Relaxed structures from a DFT study of these cases:
- a 2-atom Pt cluster on hydroxylated monoclinic HfO2(-111), with 2.3 terminal OH and 2.3 bridging OH per nm²
- a single Pt adatom on hydroxylated monoclinic HfO2(-111), with 2.3 terminal OH and 2.3 bridging OH per nm²
- a 3-atom Pt cluster on hydroxylated monoclinic HfO2(-111), with 2.3 terminal OH and 2.3 bridging OH per nm²
- a 4-atom Pt cluster on hydroxylated monoclinic HfO2(-111), with 2.3 terminal OH and 2.3 bridging OH per nm²
- a 5-atom Pt cluster on hydroxylated monoclinic HfO2(-111), with 2.3 terminal OH and 2.3 bridging OH per nm²
- a 6-atom Pt cluster on hydroxylated monoclinic HfO2(-111), with 2.3 terminal OH and 2.3 bridging OH per nm²

They can include metastable forms and reference structures, such as a clean host or a free molecule. Learned potentials proposed many of the starting structures, and made any amorphous part.

A slab (H12Hf36O78Pt6), relaxed in r2SCAN+rVV10 with the first 45 atoms held:
132
Lattice="11.8704 0 0 -4.9449 11.0328 0 0 0 29.8" pbc="T T F"
H 5.752 0.768 2.002
H 0.146 4.445 2.002
H 6.412 8.123 2.002
O 6.536 0.736 2.554
O 0.931 4.414 2.554
O 7.197 8.091 2.554
H 7.313 2.318 2.788
H 1.708 5.995 2.788
H -3.897 9.673 2.788
O 7.826 3.063 3.194
O 2.221 6.74 3.194
O -3.384 10.418 3.194
O 10.59 0.437 3.717
O 4.985 4.115 3.717
O -0.62 7.792 3.717
O 4.18 0.523 3.891
O -1.425 4.201 3.891
O 4.84 7.878 3.891
O 1.743 1.993 4.308
Hf 9.5 2.306 4.263
O 8.008 5.67 4.308
Hf 3.895 5.984 4.263
O 2.403 9.348 4.308
Hf -1.71 9.662 4.263
Hf 6.26 0.164 4.484
O 8.253 0.694 4.527
Hf 3.756 2.563 4.467
Hf 0.655 3.842 4.484
O 2.648 4.372 4.527
Hf -1.849 6.241 4.467
Hf 6.92 7.519 4.484
O -2.957 8.05 4.527
Hf 4.416 9.918 4.467
Hf 0.508 0.409 4.787
Hf 6.773 4.087 4.787
Hf 1.168 7.764 4.787
O 5.818 2.115 5.187
O 0.212 5.793 5.187
O 6.478 9.47 5.187
O -0.556 2.245 5.378
O 5.71 5.923 5.378
O 0.105 9.6 5.378
O 8.502 3.201 5.728
O 2.897 6.879 5.728
O -2.708 10.556 5.728
O 3.709 2.793 6.429
O -1.91 6.45 6.436
O 4.365 10.133 6.437
O 6.621 0.147 6.78
O 1.002 3.829 6.804
O 7.289 7.511 6.801
O 0.205 0.3 6.946
O 6.471 3.977 6.946
O 0.868 7.663 6.941
Hf 5.494 1.974 7.287
Hf -0.137 5.67 7.325
Hf 6.161 9.332 7.293
Hf 6.006 5.969 7.542
Hf 0.39 9.64 7.543
O 4.214 0.419 7.561
Hf -0.273 2.284 7.571
O -1.39 4.079 7.625
O 4.885 7.771 7.574
O 9.62 1.667 7.682
O 4.039 5.359 7.703
Hf 2.914 7.184 7.737
O -1.581 9.048 7.707
Hf -2.702 10.856 7.738
Hf 8.507 3.479 7.757
Hf 8.359 0.115 7.991
Hf 2.755 3.799 7.974
Hf -2.818 7.47 8.029
O 1.789 1.806 8.332
O 8.026 5.466 8.367
O 2.431 9.159 8.352
O 7.212 1.931 8.521
O 1.658 5.641 8.493
O -3.985 9.322 8.534
O 4.531 2.955 8.855
O -1.08 6.643 8.861
O 5.2 10.314 8.87
O -0.263 2.495 9.603
O 6.008 6.311 9.582
O 0.412 10.03 9.559
O 8.793 3.45 9.895
O 3.258 7.211 9.899
O -2.404 10.912 9.892
O 8.045 0 10.107
O 2.411 3.669 10.094
O -3.155 7.401 10.12
Hf 1.479 1.689 10.461
Hf 7.726 5.351 10.474
Hf 2.139 9.064 10.482
O 0.072 5.031 10.746
Hf 2.01 5.656 10.73
O 0.902 7.491 10.71
Hf 7.602 1.944 10.835
Hf 4.488 3.217 10.804
Hf -3.628 9.32 10.795
Hf 5.15 10.524 10.832
O 5.634 1.422 10.901
Hf -1.076 6.847 10.95
O 6.272 8.735 10.886
O 0.245 0.105 11.007
O 6.495 3.779 10.951
Hf -0.607 10.889 11.031
Hf -1.307 3.519 11.076
Hf 4.99 7.126 11.069
O 4.059 5.203 11.374
O -2.361 5.314 11.354
O 9.703 1.467 11.49
O -1.618 9.141 11.54
O 3.258 1.679 11.56
O 3.91 8.992 11.573
O 6.66 6.31 12.137
O 0.98 9.935 12.11
O 0.435 2.573 12.226
H 0.129 1.776 12.684
H 0.707 9.244 12.742
O 7.473 1.396 12.842
O 2.055 6.088 12.785
H 6.775 5.762 12.935
O -3.791 8.98 12.864
H 7.315 8.45 13.111
Pt 9.101 2.646 13.265
Pt -2.002 7.86 13.253
H 6.678 1.449 13.377
H 2.724 5.708 13.361
Pt 0.141 6.65 13.525
Pt -0.659 4.074 13.55
Pt -2.072 5.779 14.564
Pt 8.045 4.129 14.927

A slab (H12Hf36O78Pt6), relaxed in r2SCAN+rVV10 with the first 45 atoms held:
132
Lattice="11.8704 0 0 -4.9449 11.0328 0 0 0 29.8" pbc="T T F"
H 5.752 0.768 2.002
H 0.146 4.445 2.002
H 6.412 8.123 2.002
O 6.536 0.736 2.554
O 0.931 4.414 2.554
O 7.197 8.091 2.554
H 7.313 2.318 2.788
H 1.708 5.995 2.788
H -3.897 9.673 2.788
O 7.826 3.063 3.194
O 2.221 6.74 3.194
O -3.384 10.418 3.194
O 10.59 0.437 3.717
O 4.985 4.115 3.717
O -0.62 7.792 3.717
O 4.18 0.523 3.891
O -1.425 4.201 3.891
O 4.84 7.878 3.891
O 1.743 1.993 4.308
Hf 9.5 2.306 4.263
O 8.008 5.67 4.308
Hf 3.895 5.984 4.263
O 2.403 9.348 4.308
Hf -1.71 9.662 4.263
Hf 6.26 0.164 4.484
O 8.253 0.694 4.527
Hf 3.756 2.563 4.467
Hf 0.655 3.842 4.484
O 2.648 4.372 4.527
Hf -1.849 6.241 4.467
Hf 6.92 7.519 4.484
O -2.957 8.05 4.527
Hf 4.416 9.918 4.467
Hf 0.508 0.409 4.787
Hf 6.773 4.087 4.787
Hf 1.168 7.764 4.787
O 5.818 2.115 5.187
O 0.212 5.793 5.187
O 6.478 9.47 5.187
O -0.556 2.245 5.378
O 5.71 5.923 5.378
O 0.105 9.6 5.378
O 8.502 3.201 5.728
O 2.897 6.879 5.728
O -2.708 10.556 5.728
O 3.702 2.757 6.429
O -1.902 6.463 6.433
O 4.368 10.147 6.434
O 6.625 0.152 6.803
O 1.008 3.847 6.787
O 7.276 7.517 6.798
O 6.475 3.971 6.945
O 0.864 7.652 6.939
O 0.194 0.301 6.956
Hf 5.497 1.966 7.286
Hf -0.125 5.668 7.282
Hf 6.155 9.34 7.317
Hf 5.995 5.958 7.544
O 4.23 0.413 7.605
Hf -0.264 2.287 7.578
O -1.391 4.097 7.571
O 4.883 7.754 7.561
Hf 0.38 9.639 7.563
Hf 8.525 3.51 7.748
O 4.01 5.354 7.677
Hf 2.922 7.183 7.729
O -1.587 9.043 7.676
O 9.638 1.677 7.755
Hf -2.708 10.864 7.766
Hf 8.384 0.081 8.014
Hf 2.754 3.779 7.964
Hf -2.859 7.499 7.999
O 1.765 1.814 8.345
O 8.033 5.495 8.33
O 2.421 9.15 8.335
O 7.244 1.943 8.531
O 1.624 5.644 8.534
O -3.965 9.32 8.532
O 4.554 2.997 8.826
O -1.057 6.673 8.847
O 5.117 10.208 8.875
O -0.23 2.697 9.586
O 5.968 6.201 9.582
O 0.377 9.836 9.611
O 8.794 3.608 9.913
O 3.222 7.22 9.873
O -2.331 10.928 9.886
O 2.446 3.684 10.063
O -3.195 7.363 10.093
O 3.074 10.956 10.166
Hf 1.452 1.724 10.545
Hf 7.754 5.398 10.482
Hf 2.115 9.03 10.463
O 0.16 0.138 10.583
O 5.576 1.377 10.725
Hf 7.531 1.975 10.689
Hf 2.006 5.648 10.68
Hf 4.511 3.254 10.779
O 0.034 5.117 10.823
Hf -1.112 6.915 10.8
O 6.281 8.713 10.814
Hf -3.604 9.362 10.881
Hf 5.192 10.531 10.897
O 6.495 3.783 10.958
O 9.651 1.631 11.114
Hf -1.253 3.558 11.095
Hf 5.027 7.105 11.106
O 0.942 7.44 11.071
Hf -0.654 10.842 11.104
O 3.992 5.262 11.444
O -1.521 8.864 11.372
O 3.311 1.834 11.647
O -2.33 5.397 11.578
O 3.824 8.776 11.698
O 0.444 2.788 12.107
O 6.654 6.256 12.113
O 1.091 10.033 12.15
H 7.202 6.934 12.59
O 7.411 1.465 12.706
H 1.228 4.048 12.688
O 1.736 4.918 12.79
O 8.105 8.254 12.807
H 0.899 9.386 12.838
Pt 2.331 0.326 12.878
H 6.987 0.608 12.879
Pt 9.48 1.468 13.153
H 2.585 4.718 13.2
H -2.901 8.207 13.234
Pt 4.615 9.663 13.394
Pt 7.271 10.011 13.499
Pt -0.005 1.5 13.639
Pt 10.355 0.221 15.197

A slab (H12Hf36O78Pt6, net moment 2 μB), relaxed in PBEsol with the first 45 atoms held:
132
Lattice="11.8704 0 0 -4.9449 11.0328 0 0 0 29.8" pbc="T T F"
H 5.752 0.768 2.002
H 0.146 4.445 2.002
H 6.412 8.123 2.002
O 6.536 0.736 2.554
O 0.931 4.414 2.554
O 7.197 8.091 2.554
H 7.313 2.318 2.788
H 1.708 5.995 2.788
H -3.897 9.673 2.788
O 7.826 3.063 3.194
O 2.221 6.74 3.194
O -3.384 10.418 3.194
O 10.59 0.437 3.717
O 4.985 4.115 3.717
O -0.62 7.792 3.717
O 4.18 0.523 3.891
O -1.425 4.201 3.891
O 4.84 7.878 3.891
O 1.743 1.993 4.308
Hf 9.5 2.306 4.263
O 8.008 5.67 4.308
Hf 3.895 5.984 4.263
O 2.403 9.348 4.308
Hf -1.71 9.662 4.263
Hf 6.26 0.164 4.484
O 8.253 0.694 4.527
Hf 3.756 2.563 4.467
Hf 0.655 3.842 4.484
O 2.648 4.372 4.527
Hf -1.849 6.241 4.467
Hf 6.92 7.519 4.484
O -2.957 8.05 4.527
Hf 4.416 9.918 4.467
Hf 0.508 0.409 4.787
Hf 6.773 4.087 4.787
Hf 1.168 7.764 4.787
O 5.818 2.115 5.187
O 0.212 5.793 5.187
O 6.478 9.47 5.187
O -0.556 2.245 5.378
O 5.71 5.923 5.378
O 0.105 9.6 5.378
O 8.502 3.201 5.728
O 2.897 6.879 5.728
O -2.708 10.556 5.728
O 3.708 2.785 6.435
O -1.896 6.475 6.429
O 4.362 10.13 6.438
O 6.627 0.162 6.8
O 1.018 3.835 6.783
O 7.267 7.514 6.807
O 0.207 0.303 6.94
O 6.477 3.978 6.949
O 0.866 7.654 6.938
Hf 5.496 1.975 7.283
Hf -0.112 5.653 7.284
Hf 6.131 9.34 7.32
Hf -0.262 2.289 7.537
O -1.393 4.097 7.55
Hf 0.398 9.648 7.537
O 4.219 0.416 7.565
Hf 5.996 5.968 7.588
O 4.875 7.757 7.62
O 9.633 1.692 7.716
Hf 8.51 3.503 7.737
O 4.023 5.349 7.698
Hf 2.901 7.155 7.747
O -1.573 9.042 7.701
Hf -2.701 10.86 7.74
Hf 8.393 0.114 8.019
Hf 2.75 3.798 8.004
Hf -2.849 7.482 7.984
O 1.769 1.802 8.343
O 8.052 5.49 8.329
O 2.417 9.141 8.345
O 7.234 1.961 8.54
O 1.622 5.624 8.52
O -3.961 9.314 8.509
O -1.077 6.638 8.846
O 4.544 2.957 8.856
O 5.189 10.318 8.877
O -0.233 2.689 9.535
O 6.024 6.209 9.624
O 0.396 9.984 9.569
O 8.795 3.581 9.891
O 3.186 7.171 9.902
O -2.368 10.892 9.896
O 8.012 0.001 10.094
O 2.41 3.671 10.102
O -3.181 7.342 10.105
Hf 2.141 9.036 10.448
Hf 1.464 1.718 10.491
Hf 7.769 5.362 10.458
Hf -3.611 9.333 10.746
O 0.232 0.124 10.762
Hf 7.611 1.945 10.753
Hf 4.49 3.178 10.808
O 0.047 5.106 10.842
Hf 2.025 5.653 10.826
Hf -1.106 6.887 10.799
O 6.341 8.691 10.836
O 5.63 1.366 10.878
O 0.879 7.489 10.923
Hf 5.173 10.586 10.934
Hf -1.234 3.518 11.029
Hf -0.632 10.823 11.037
O 6.536 3.758 11.077
Hf 4.937 7.17 11.131
O 9.66 1.67 11.296
O 4.072 5.137 11.329
O -1.569 8.904 11.415
O 3.927 9.019 11.361
O 3.256 1.652 11.555
O -2.322 5.348 11.555
O 0.375 2.648 12.072
O 1.028 10.008 12.153
O 6.703 6.119 12.269
H 6.354 5.233 12.518
H 6.789 0.497 12.78
O 7.489 1.197 12.754
H 0.946 9.305 12.826
O -3.651 9.727 12.822
H 0.102 2.043 12.918
O 1.72 5.62 12.928
H -2.967 9.329 13.386
Pt 9.21 0.372 13.516
H 1.623 4.824 13.479
Pt 3.184 6.895 13.476
Pt 5.659 7.443 13.64
Pt 6.355 9.855 13.738
Pt 11.32 1.214 14.54
Pt 4.026 9.094 14.457

A slab (H12Hf36O78Pt6, net moment 2 μB), relaxed in rev-vdW-DF2 with the first 45 atoms held:
132
Lattice="11.8704 0 0 -4.9449 11.0328 0 0 0 29.8" pbc="T T F"
H 5.752 0.768 2.002
H 0.146 4.445 2.002
H 6.412 8.123 2.002
O 6.536 0.736 2.554
O 0.931 4.414 2.554
O 7.197 8.091 2.554
H 7.313 2.318 2.788
H 1.708 5.995 2.788
H -3.897 9.673 2.788
O 7.826 3.063 3.194
O 2.221 6.74 3.194
O -3.384 10.418 3.194
O 10.59 0.437 3.717
O 4.985 4.115 3.717
O -0.62 7.792 3.717
O 4.18 0.523 3.891
O -1.425 4.201 3.891
O 4.84 7.878 3.891
O 1.743 1.993 4.308
Hf 9.5 2.306 4.263
O 8.008 5.67 4.308
Hf 3.895 5.984 4.263
O 2.403 9.348 4.308
Hf -1.71 9.662 4.263
Hf 6.26 0.164 4.484
O 8.253 0.694 4.527
Hf 3.756 2.563 4.467
Hf 0.655 3.842 4.484
O 2.648 4.372 4.527
Hf -1.849 6.241 4.467
Hf 6.92 7.519 4.484
O -2.957 8.05 4.527
Hf 4.416 9.918 4.467
Hf 0.508 0.409 4.787
Hf 6.773 4.087 4.787
Hf 1.168 7.764 4.787
O 5.818 2.115 5.187
O 0.212 5.793 5.187
O 6.478 9.47 5.187
O -0.556 2.245 5.378
O 5.71 5.923 5.378
O 0.105 9.6 5.378
O 8.502 3.201 5.728
O 2.897 6.879 5.728
O -2.708 10.556 5.728
O 3.703 2.78 6.449
O -1.902 6.471 6.444
O 4.356 10.127 6.455
O 6.633 0.158 6.816
O 1.021 3.832 6.799
O 7.268 7.514 6.822
O 0.203 0.296 6.96
O 6.473 3.974 6.968
O 0.863 7.651 6.958
Hf 5.498 1.976 7.304
Hf -0.113 5.656 7.306
Hf 6.132 9.343 7.343
O 4.218 0.413 7.592
Hf -0.264 2.283 7.563
O -1.394 4.095 7.578
Hf 5.994 5.965 7.616
O 4.873 7.756 7.644
Hf 0.398 9.643 7.563
O 9.628 1.681 7.723
O 4.021 5.34 7.712
O -1.576 9.034 7.714
Hf 8.508 3.496 7.755
Hf 2.9 7.151 7.77
Hf -2.702 10.851 7.76
Hf 2.749 3.785 8.03
Hf -2.853 7.473 8.014
Hf 8.389 0.1 8.054
O 1.774 1.792 8.372
O 8.048 5.486 8.361
O 2.419 9.137 8.383
O 7.229 1.954 8.578
O 1.618 5.617 8.555
O -3.968 9.307 8.555
O 4.547 2.946 8.898
O -1.075 6.641 8.885
O 5.189 10.302 8.929
O -0.242 2.655 9.576
O 0.384 9.968 9.61
O 6.009 6.199 9.67
O 8.803 3.576 9.922
O 3.192 7.162 9.947
O -2.366 10.88 9.937
O 2.407 3.656 10.144
O -3.186 7.332 10.153
O 3.064 11.024 10.152
Hf 1.469 1.702 10.536
Hf 7.763 5.356 10.505
Hf 2.135 9.028 10.507
O 0.228 0.117 10.846
Hf 7.615 1.941 10.807
Hf -3.614 9.322 10.814
O 5.635 1.353 10.946
Hf 4.49 3.167 10.863
O 0.039 5.083 10.851
Hf 2.018 5.636 10.877
Hf -1.11 6.874 10.854
O 6.334 8.679 10.915
O 0.878 7.472 10.986
Hf 5.162 10.573 11.001
Hf -1.241 3.504 11.081
O 6.533 3.753 11.11
Hf -0.628 10.805 11.105
Hf 4.931 7.152 11.209
O 9.664 1.655 11.352
O 4.069 5.126 11.397
O -1.573 8.887 11.483
O 3.912 9.006 11.457
O 3.251 1.636 11.634
O -2.328 5.332 11.63
O 0.393 2.653 12.139
O 1.023 9.976 12.219
O 6.719 6.112 12.343
H 6.418 5.232 12.652
O 7.513 1.35 12.868
H 0.933 9.272 12.888
O -3.648 9.709 12.906
H 0.147 2.07 12.969
O 1.685 5.565 12.985
H 6.715 0.818 13.056
H 1.554 4.76 13.518
H -2.961 9.316 13.469
Pt 9.188 0.369 13.642
Pt 3.15 6.854 13.586
Pt 5.647 7.423 13.747
Pt 6.344 9.856 13.856
Pt 3.999 9.068 14.595
Pt 11.308 1.23 14.689

A slab (H12Hf36O78Pt6), relaxed in PBEsol with the first 45 atoms held:
132
Lattice="11.8704 0 0 -4.9449 11.0328 0 0 0 29.8" pbc="T T F"
H 5.752 0.768 2.002
H 0.146 4.445 2.002
H 6.412 8.123 2.002
O 6.536 0.736 2.554
O 0.931 4.414 2.554
O 7.197 8.091 2.554
H 7.313 2.318 2.788
H 1.708 5.995 2.788
H -3.897 9.673 2.788
O 7.826 3.063 3.194
O 2.221 6.74 3.194
O -3.384 10.418 3.194
O 10.59 0.437 3.717
O 4.985 4.115 3.717
O -0.62 7.792 3.717
O 4.18 0.523 3.891
O -1.425 4.201 3.891
O 4.84 7.878 3.891
O 1.743 1.993 4.308
Hf 9.5 2.306 4.263
O 8.008 5.67 4.308
Hf 3.895 5.984 4.263
O 2.403 9.348 4.308
Hf -1.71 9.662 4.263
Hf 6.26 0.164 4.484
O 8.253 0.694 4.527
Hf 3.756 2.563 4.467
Hf 0.655 3.842 4.484
O 2.648 4.372 4.527
Hf -1.849 6.241 4.467
Hf 6.92 7.519 4.484
O -2.957 8.05 4.527
Hf 4.416 9.918 4.467
Hf 0.508 0.409 4.787
Hf 6.773 4.087 4.787
Hf 1.168 7.764 4.787
O 5.818 2.115 5.187
O 0.212 5.793 5.187
O 6.478 9.47 5.187
O -0.556 2.245 5.378
O 5.71 5.923 5.378
O 0.105 9.6 5.378
O 8.502 3.201 5.728
O 2.897 6.879 5.728
O -2.708 10.556 5.728
O 3.712 2.798 6.426
O -1.911 6.455 6.437
O 4.365 10.135 6.437
O 6.619 0.148 6.78
O 0.999 3.829 6.801
O 7.293 7.512 6.807
O 0.205 0.298 6.943
O 6.481 3.985 6.948
O 0.872 7.666 6.938
Hf 5.492 1.966 7.279
Hf -0.14 5.663 7.311
Hf 6.164 9.329 7.293
Hf 6.012 5.979 7.542
O 4.211 0.419 7.557
Hf -0.272 2.283 7.564
O -1.394 4.074 7.622
O 4.881 7.772 7.571
Hf 0.39 9.645 7.55
O 9.615 1.669 7.679
O 4.045 5.366 7.712
Hf 2.907 7.187 7.735
O -1.58 9.049 7.697
Hf -2.712 10.848 7.74
Hf 8.501 3.475 7.757
Hf 8.357 0.119 7.996
Hf 2.757 3.806 7.967
Hf -2.808 7.487 8.049
O 1.785 1.81 8.325
O 8.029 5.476 8.39
O 2.416 9.165 8.359
O 7.204 1.925 8.52
O 1.659 5.641 8.483
O -3.987 9.319 8.538
O 4.53 2.949 8.847
O -1.072 6.623 8.852
O 5.194 10.315 8.869
O -0.275 2.458 9.598
O 6.02 6.337 9.586
O 0.366 10.005 9.574
O 8.782 3.429 9.889
O 3.252 7.211 9.896
O -2.407 10.915 9.877
O 8.035 0.005 10.114
O 2.41 3.678 10.076
O -3.046 7.47 10.16
Hf 1.478 1.681 10.449
Hf 7.708 5.339 10.474
Hf 2.106 9.062 10.482
O 0.078 4.979 10.723
Hf 2.023 5.653 10.717
O 0.892 7.467 10.688
Hf 7.6 1.944 10.848
Hf 4.479 3.236 10.789
Hf 5.139 10.51 10.83
O 6.491 3.794 10.935
Hf -1.05 6.729 10.944
O 6.265 8.739 10.88
Hf -3.627 9.348 10.88
O 0.238 0.107 11.049
O 5.631 1.461 10.968
Hf -1.319 3.47 11.069
Hf 4.979 7.143 11.066
Hf -0.631 10.941 11.052
O 9.494 5.267 11.341
O 4.053 5.218 11.373
O 9.693 1.453 11.52
O 3.244 1.731 11.537
O 3.897 8.989 11.559
O -1.816 9.599 11.953
O 0.944 9.901 12.087
O 0.417 2.55 12.23
O 6.652 6.313 12.155
H 0.09 1.728 12.65
H 0.611 9.204 12.709
O 2.033 6.061 12.776
O 7.476 1.415 12.869
H 6.776 5.72 12.945
H 7.36 7.926 12.851
O 7.954 8.714 12.867
Pt 9.076 2.674 13.246
Pt -1.982 7.929 13.186
H 6.669 1.54 13.394
H 2.724 5.732 13.372
Pt -0.649 4.061 13.514
Pt 0.149 6.668 13.475
Pt -2.08 5.811 14.424
Pt 7.997 4.222 14.826

A slab (H12Hf36O78Pt6), relaxed in rev-vdW-DF2 with the first 45 atoms held:
132
Lattice="11.8704 0 0 -4.9449 11.0328 0 0 0 29.8" pbc="T T F"
H 5.752 0.768 2.002
H 0.146 4.445 2.002
H 6.412 8.123 2.002
O 6.536 0.736 2.554
O 0.931 4.414 2.554
O 7.197 8.091 2.554
H 7.313 2.318 2.788
H 1.708 5.995 2.788
H -3.897 9.673 2.788
O 7.826 3.063 3.194
O 2.221 6.74 3.194
O -3.384 10.418 3.194
O 10.59 0.437 3.717
O 4.985 4.115 3.717
O -0.62 7.792 3.717
O 4.18 0.523 3.891
O -1.425 4.201 3.891
O 4.84 7.878 3.891
O 1.743 1.993 4.308
Hf 9.5 2.306 4.263
O 8.008 5.67 4.308
Hf 3.895 5.984 4.263
O 2.403 9.348 4.308
Hf -1.71 9.662 4.263
Hf 6.26 0.164 4.484
O 8.253 0.694 4.527
Hf 3.756 2.563 4.467
Hf 0.655 3.842 4.484
O 2.648 4.372 4.527
Hf -1.849 6.241 4.467
Hf 6.92 7.519 4.484
O -2.957 8.05 4.527
Hf 4.416 9.918 4.467
Hf 0.508 0.409 4.787
Hf 6.773 4.087 4.787
Hf 1.168 7.764 4.787
O 5.818 2.115 5.187
O 0.212 5.793 5.187
O 6.478 9.47 5.187
O -0.556 2.245 5.378
O 5.71 5.923 5.378
O 0.105 9.6 5.378
O 8.502 3.201 5.728
O 2.897 6.879 5.728
O -2.708 10.556 5.728
O 3.704 2.792 6.444
O -1.914 6.451 6.452
O 4.36 10.132 6.451
O 6.624 0.148 6.795
O 1.004 3.83 6.822
O 7.292 7.511 6.816
O 0.205 0.296 6.963
O 6.469 3.973 6.961
O 0.867 7.658 6.958
Hf 5.493 1.973 7.303
Hf -0.141 5.669 7.344
Hf 6.159 9.33 7.309
O 4.209 0.416 7.58
Hf -0.272 2.283 7.599
O -1.396 4.076 7.643
Hf 6.007 5.967 7.566
O 4.88 7.768 7.596
Hf 0.393 9.64 7.567
O 9.62 1.661 7.702
O 4.036 5.354 7.719
O -1.582 9.04 7.726
Hf 8.501 3.471 7.776
Hf 2.906 7.175 7.756
Hf -2.708 10.847 7.756
Hf 8.357 0.109 8.025
Hf 2.753 3.793 8.008
Hf -2.82 7.461 8.063
O 1.786 1.8 8.365
O 8.022 5.46 8.397
O 2.427 9.155 8.383
O 1.649 5.634 8.536
O 7.208 1.926 8.558
O -3.991 9.313 8.573
O 4.535 2.95 8.893
O -1.083 6.628 8.907
O 5.201 10.303 8.906
O -0.272 2.492 9.644
O 5.996 6.3 9.62
O 0.405 10.026 9.595
O 8.796 3.449 9.938
O 3.257 7.205 9.936
O -2.403 10.903 9.932
O 2.408 3.66 10.141
O -3.168 7.383 10.169
O 3.1 11.027 10.154
Hf 1.477 1.68 10.505
Hf 7.726 5.342 10.518
Hf 2.136 9.054 10.527
O 0.067 5.02 10.814
Hf 2.005 5.652 10.788
O 0.892 7.485 10.764
Hf -3.629 9.31 10.848
O 5.633 1.409 10.947
Hf 7.603 1.94 10.899
Hf 4.483 3.205 10.855
O 6.271 8.722 10.941
Hf 5.144 10.512 10.88
O 6.492 3.77 11.018
Hf -1.091 6.848 11.016
O 0.237 0.098 11.056
Hf -1.309 3.509 11.149
Hf 4.986 7.111 11.129
Hf -0.608 10.874 11.089
O 4.05 5.193 11.444
O -2.373 5.304 11.443
O 9.698 1.46 11.565
O 3.254 1.667 11.627
O 3.904 8.98 11.64
O -1.61 9.101 11.573
O 6.658 6.298 12.2
O 0.98 9.922 12.174
O 0.435 2.546 12.295
H 0.127 1.733 12.745
H 0.711 9.219 12.811
O 7.46 1.374 12.913
O 2.046 6.09 12.856
O -3.784 9.025 12.94
H 6.765 5.741 13.003
H 7.3 8.537 13.235
Pt 9.094 2.621 13.362
H 2.73 5.723 13.44
Pt -2.012 7.865 13.352
H 6.659 1.427 13.457
Pt -0.645 4.043 13.647
Pt 0.136 6.641 13.619
Pt -2.084 5.759 14.656
Pt 8.058 4.083 15.085
